Formula; Symmetry; Theory; Result; experiment
cubic CsPbCl3; Pm-3m; revPBE; "isotropic shear modulus 8.75 GPa; isotropic Young's modulus 22.7 GPa; isotropic Poisson's ratio 0.297; elastic constant C11 40.4 GPa; elastic constant C12 7.7 GPa; elastic constant C13 7.7 GPa"; shear modulus 5.67 GPa (cubic perovskite, 323 K, Hill average of single-crystal constants, pulse ultrasonic elastic constants), Poisson's ratio 0.373 (cubic perovskite, 323 K, Hill average of single-crystal constants, pulse ultrasonic elastic constants)
tetragonal bismuthyl chloride; -; PBE0; highest phonon at Γ with LO-TO splitting 556 cm⁻¹; -
osmium(IV) oxide; P4₂/mnm, No. 136; r2SCAN+D4; "lattice constant a 4.458 Å; lattice constant c 3.191 Å"; a = 4.51, c = 3.19 Å (tetragonal)
grossular garnet Al₂Ca₃Si₃O₁₂; -; SCAN; lattice constant a 11.817 Å; a = 11.89 Å (grossular)